First-principles data

At the HSE06 level, Sn on Hf's site next to a vacancy of O in monoclinic HfO2 (space group P21/c) (charge -1, spin 1/2, on the O site with 3 Hf at a mean 2.08 Å, about C1 symmetry) shows a total spin population on the Hf atoms of 0.28 electrons, a total spin population on the O atoms of 0.34 electrons and a total spin population on the Sn atoms of 0.38 electrons. According to DD-PBE0 on HSE06 geometries, a pair made of the O self-interstitial and the O self-interstitial in HfO₄Zr (space group No. 7) (ferroelectric orthorhombic phase with alternating (001) planes of Hf and Zr, q = -1, S = 1/2, near-C1 symmetry) (remark: this charge is never the stable one) has a total spin population on the Hf atoms of 0.01 electrons, a total spin population on the O atoms of 1.01 electrons and a total spin population on the Zr atoms of -0.02 electrons. At the r²SCAN on HSE06 geometries level, an oxygen divacancy in zircon-type HfO₄Si (net charge +1, spin state S = 1/2, defect symmetry ~C2v) shows a total spin population on the Hf atoms of 0.30 electrons, a total spin population on the O atoms of 0.29 electrons and a total spin population on the Si atoms of 0.41 electrons.